| Formula | Symmetry | System | Theory | Remark | Result |
|---|---|---|---|---|---|
| clean GaSb(110) | - | reaction Te (adatom) + Sb (top layer) → Te (top layer) + Sb (adatom) (an adatom's exchange into the top layer), 1.58 nm² cell | transition-state theory on HSE06-D3(BJ)//r²SCAN+rVV10 | not checked against measurements; a spin crossing wasn't calculated; a structure isn't fully relaxed; its electronic state is in doubt | log10(k/s⁻¹) from an intermediate at 400 °C 5.8; log10(k/s⁻¹) from an intermediate at 550 °C 7.1; log10(k/s⁻¹) from an intermediate at 700 °C 7.9 |
| free pair of neutral cobalt and rubidium atoms | - | lowest state found, E(AB) − E(A) − E(B) | scalar-relativistic ωB97M-V | not checked against measurements | interaction energy at a separation of 2 Å 1.265 eV; interaction energy at a separation of 2.2 Å 0.281 eV; interaction energy at a separation of 2.4 Å -0.313 eV |
| elementary step Zn(C$_2$H$_5$)* → Zn* + C$_2$H$_5$* on the (0001) surface of ruthenium | - | - | rev-vdW-DF2 | this method missed its lab check | forward barrier E$_a$,fwd, referenced to the adsorbed reactant 0.35 eV |
| InCl$_3$/Ge(100) adsorption system, bare p(2×2) substrate with buckled dimers | - | 0.78 intact molecules per nm² | r²SCAN+rVV10 | partly dissociated, with a bond stretched by over 18%; at best metastable, as a reacted form is lower in r2SCAN+rVV10 | net charge of the adsorbed species by Bader partitioning -0.60 e; vacuum energy level shift on adsorption 0.55 eV |
| CH3CH(CH2)CH3 ligand loss, Al(CH3CH(CH2)CH3)Cl2* → AlCl2* + CH3CH(CH2)CH3*, on the Al/Sc-terminated (111) face of Al3Sc | - | - | optB88-vdW//rev-vdW-DF2 | this method puts whole depositions too far uphill | energy change of the surface reaction, each species adsorbed on its own 0.33 eV |
| free-standing wurtzite (P6_3mc) ZnO(11$\bar{2}$0) slab with 10 cation layers | - | after adsorption of 1 NH$_3$ per 29 Å² on each of the two surfaces | r²SCAN+rVV10 | not checked against measurements | surface energy γ (mean of both faces, relative to the crystal and free NH3 at 0 K) 0.5 J/m²; excess energy over bulk wurtzite (space group P63mc) and isolated NH$_3$ at 0 K 93.0 meV per cation; total-energy change on adsorption per NH$_3$ added to the pristine slab (negative if stabilizing) -1.521 eV |
| clean Ti(0001) slab | - | etch step ClF3(g) → Cl (on 3 Ti) + 3 F (each on 3 Ti) (ClF3 breaking its Cl-F bond), 1.19 nm² surface cell | r²SCAN+rVV10 | not checked against measurements; r2SCAN+rVV10's magnetism here may be an artefact | reaction energy ΔE$_r$ from the isolated reactants to the product -18.39 eV |
| W native oxide, modeled as a-WO$_3$ with 4.1 OH/nm² | - | reaction Hf(MeCp)2Me2 → Hf(MeCp)2Me* + Me* (Hf(MeCp)2Me2 = dimethylbis(methylcyclopentadienyl)hafnium), 1.46 nm² supercell | HSE06-D3(BJ)//r²SCAN+rVV10 | not checked against measurements; one patch of a glass that a learned potential made | ΔE$_{rxn}$ (separated reactants → adsorbed products) -1.37 eV |
| the gas-phase reaction GaH2(NEtMe) → GaH3 + MeN=CHMe | - | - | transition-state theory on ωB97M(2)//PBE0-D3(BJ) | not checked against measurements | base-10 logarithm of the high-pressure limiting rate constant (in s⁻¹) at 200 °C -3.7; base-10 logarithm of the high-pressure limiting rate constant (in s⁻¹) at 300 °C -0.8; base-10 logarithm of the high-pressure limiting rate constant (in s⁻¹) at 400 °C 1.3 |
| silanol-terminated SiO$_2$(101) in the α-cristobalite structure, α$_{OH}$ = 4.9 OH/nm² (single silanols only) | - | reaction O-H* + O-HfCl3* → (O)2HfCl2* + HCl (later ligand exchange; following O-H* + HfCl4 → O-HfCl3* + HCl; the grafted Hf is bonded to one O and one OH of the surface), 1.63 nm² surface cell | r²SCAN+rVV10 | - | Bader charge of reacting O (TS) -1.48 e; Bader charge of reacting H (TS) 0.49 e; Bader charge of reacting Hf (TS) 2.57 e; Bader charge of reacting Cl (TS) -0.55 e |
| non-crystalline Si$_3$N$_4$ with 4.3 surface NH$_2$ and 4.3 surface NH per square nanometer | - | reaction N-H* + HfCp(NMe2)3 → N-Hf(C5H5)(NMe2)2* + HNMe2 (HfCp(NMe2)3 = (cyclopentadienyl)tris(dimethylamido)hafnium) at a full inhibitor layer of CF3COOH (bound by CF3COOH + NH2* → C2O2F3* + NH3; 3.4 per nm²), 1.16 nm² supercell | ωB97M-V//r²SCAN+rVV10 | not checked against measurements; from a constrained structure, not a true saddle; its edge-sharing tetrahedra may be unusually reactive; one patch of a glass that a learned potential made; the slab has a lower form | energy of the transition state with respect to the separated reactants 1.51 eV; activation energy from the adsorbed state 2.41 eV; ΔE$_{TS}$, inhibited minus uninhibited surface, each at its best site 2.06 eV |
| Mo(110) (clean surface) | - | MoCl5 adsorbed on a full inhibitor layer of p-toluidine (bound by toluidine → C7H8N* + ½ H2; 2.0 per nm²), less one molecule per cell,, in-plane cell area 1.54 nm², pressure of the gas 10 Pa | transition-state theory on rev-vdW-DF2//r²SCAN+rVV10 | not checked against measurements; with estimated vibrations | log10 of the equilibrium fractional coverage by the intact molecule at 400 °C, ignoring reactions 0.0 |
| bare TiN(100) | - | reaction pyrrole → NC4H4* + H* (by N-H scission, with the H going to the surface's N), 1.16 nm² cell | optB88-vdW//r²SCAN+rVV10 | not checked against measurements | ΔE$_{rxn}$ (separated reactants → adsorbed products) -0.45 eV |
| CoCl$_2$ (bulk) | R-3m | etch reaction CoCl2(s) + 2 Hacac(g) → Co(acac)2(g) + 2 HCl(g) | r²SCAN+rVV10 | another spin state is close in energy | energy of the overall reaction per atom removed 1.73 eV |
| protonolysis reaction TaCl$_5$ + CH$_3$CH(CH$_3$)OH → Ta(CH$_3$CH(CH$_3$)O)Cl$_4$ + HCl in the gas phase | - | - | ωB97M-V//ωB97X-D3(BJ) | - | Eckart tunneling coefficient of the highest-lying transition state at 100 °C 1; Eckart tunneling coefficient of the highest-lying transition state at 200 °C 1; Eckart tunneling coefficient of the highest-lying transition state at 300 °C 1; Eckart tunneling coefficient of the highest-lying transition state at 400 °C 1 |
| amorphous 5:1:6 indium-gallium-zinc oxide | - | O atom (neighbours Zn at 1.96 Å (which has 4 O), Zn at 2.02 Å (4 O), In at 2.09 Å (4 O), Zn at 2.10 Å (4 O); 2.3 Å from the defect) at an O vacancy (charge 0; the missing O was bonded to 2 In and 2 Zn; nearest metals Zn at 2.1 Å, In at 2.3 Å, Zn at 2.3 Å, In at 2.5 Å and Zn at 2.9 Å) | r²SCAN with half a core hole | such values missed their lab check; a learned potential made the glass; it may ionize in a larger cell | change in oxygen K-edge X-ray absorption onset energy from that of the same atom without the defect -0.57 eV; ΔE$_{centroid}$ (O K-edge XAS, relative to the same atom without the defect) -0.21 eV |